DFT results

CsZn4(BO3)3 in P2/c was studied in DFT (r2SCAN), where its volume equals 13.1 Å³/atom. half-Heusler ZrCoSn was studied in DFT (r2SCAN), where its magnetic moment equals 0.00 μB/atom. Within DFT (r2SCAN), FeSn(BO3)2 in R-3 is found to have a mean surface energy of the equilibrium shape of 0.95 J/m², a share of the equilibrium shape on its main form of face of 47 %, a flatness of the equilibrium shape of 1.23, an elongation of the equilibrium shape of 1, a sphericity of the equilibrium shape of 0.90 and a formation energy of a 5 nm particle of -2.050 eV per atom. Ga7AlSb8 in F-43m was studied in HSE06 with spin-orbit coupling, where its narrowing of HSE06's band gap by spin-orbit coupling equals 0.24 eV. LiZn2AlS4 in Pmn2_1 was studied in an optimally tuned hybrid (PBE-based), where its tuned share of exact exchange at short range equals 36.1 % and its spread of the Wannier function that it's tuned on equals 2.04 Å². Within DFT (r2SCAN), a (10-11)-oriented Y5Ge3C surface in P6_3/mcm (remark: perhaps lowered by a distortion) is found to have a surface energy of 1.12 J/m2. Ba2Sb2O5 in P21/m was studied in DFT (r2SCAN), where its density equals 5.23 g/cm³, its energy above competing phases equals 8 meV/atom and its cohesive energy equals 4.84 eV/atom. Within a fit to the RPA's screening (on r2SCAN's bands), CO2 in Cmce is found to have an inverse range of the screening of 1.43 Å⁻¹. Within DFT (r2SCAN), Pd2PtSe in Cmcm is found to have a formation energy of -0.15 eV/atom. Within DFT (r2SCAN), Sc11Hg4B20 in P-6m2 is found to have a formation energy of -0.79 eV/atom. Within DFT (r2SCAN), CeBiHf10O24 in P1 is found to have a density of 9.65 g/cm³, an energy above competing phases of 52 meV/atom and a cohesive energy of 7.35 eV/atom. Mg11Hg4SiTe16 in I-42m was studied in HSEsol, where its volume equals 33.4 Å³/atom. Within DFT (r2SCAN), Bi4MgO8 in P-1 is found to have a magnetic moment of 0.00 μB/atom. Within DFT (r2SCAN), Sr3Ge4 in Cmcm is found to have a shear modulus of 24 GPa and a Young's modulus of 59 GPa. LiBiSe2 in Fd-3m was studied in DD-r2SCANH with spin-orbit coupling, where its computed band gap equals 1.53 eV. Within hybrid DFT (HSE06), Al3BC in R3m is found to have a computed band gap of 0.13 eV.